Within PET-OMAD-S (machine-learned potential), Ga2Au(111) surface (No. 225) (14.1 Å thin film) is found to have a γ_surf of 0.6 J m-2. CuPt-ordered In2PAs(11-20) surface (No. 160) (6.3 Å thin film) was studied in PET-MAD-S 1.6 (machine-learned potential), where its γ_surf equals 0.7 J m-2.